First-principles data

compound; symmetry; case; method; volume [Å³/atom]
Al6PAs3Sb2; Pmm2; -1.2% uniaxial deformation along [010]; DFT-LDA; 23.9
Ta3NbO10; Pm; -1% biaxial strain in the (001) plane; SevenNet-l3i5 (machine-learned potential); 14.1